First-principles data

## La2YAlC (P4/mmm)
r2SCAN results
permittivity at 633 nm (ε1): 3.8
permittivity at 633 nm (ε2): 20